## MgFeGe2O6 in C2/c, temperature: 300, mass of: Fe, mass: 180.0
Boltzmann equation in r2SCAN+U, with Fe's mass set to 180 results
r2SCAN+U BTE mode-averaged phonon linewidth normalized by frequency at 300 K with mass substitution on one element: 1.37 %
off-diagonal fraction of the phonon thermal conductivity at 300 K in an r2SCAN+U BTE calculation with the mass of one atomic species changed: 4.49 %
4ph share of the total scattering rate of heat-carrying phonons at 300 K (r2SCAN+U phonon BTE, mass substitution on one element): 5.9 %
Λ50 at 300 K (phonon BTE, r2SCAN+U, mass of one element changed): 87.7 nm